Calculated properties

ClKO2S (P2_1) by DFT-r2SCAN -> hole effective mass mh* at 15° to the [101] axis 5.5 m_e, mh* (∥ b) 7.7 m_e, hole effective mass mh* at 13° to the [10−1] axis 13 m_e
Ag2Se4Tl2Zr (C2/m) by r²SCAN+rVV10 -> mh* (∥ b) 0.46 m_e, hole effective mass at 10 degrees from the direction perpendicular to the bc plane 0.53 m_e, hole band mass in a direction inclined at 10° to [001] 1.1 m_e
BrI2Rb3 (P-3m1) by r²SCAN+rVV10 -> mh (∥ ab) 2.3 m_e, effective hole mass along the crystallographic c axis 26 m_e
AgBaGdS2Se (Cmcm) by r²SCAN+rVV10 -> hole effective mass along a 0.59 m_e, effective hole mass along the crystallographic c axis 0.84 m_e, mh* (∥ b) 2.2 m_e
AlSiTe (R-3m) by r²SCAN+rVV10 -> mh (∥ ab) 1.1 m_e, effective hole mass along the crystallographic c axis 0.16 m_e
AsHK2 (Cmcm) by r²SCAN+rVV10 -> mh* (∥ b) 1.6 m_e, effective hole mass along the crystallographic c axis 7.7 m_e, hole effective mass along a 8.3 m_e
O6WY2 (P2_12_12_1) by DFT-r2SCAN -> hole effective mass along a 2.9 m_e, mh* (∥ b) 15 m_e, effective hole mass along the crystallographic c axis 17 m_e
Br4CaPb (P2/m) by r²SCAN+rVV10 -> mh* (12° from c*) 0.59 m_e, mh at 12° to [100] 2.7 m_e, mh* (∥ b) 3.4 m_e
C13H13ClN2O3 (P21) by r²SCAN+rVV10 -> mh* (16° from c*) 3.0 m_e, mh* (∥ b) 9.5 m_e, mh at 16° to [100] 11 m_e
Ca2F7In (P2_1/c) by DFT-r2SCAN -> mh* (∥ b) 30 m_e, effective hole mass along the crystallographic c axis 39 m_e
FePtSbO6 (P-31c) by r²SCAN+U -> mh (∥ ab) 2.0 m_e, effective hole mass along the crystallographic c axis 2.7 m_e
HgIInSe (P3m1) by r²SCAN+rVV10 -> mh (∥ ab) 2.7 m_e, effective hole mass along the crystallographic c axis 0.16 m_e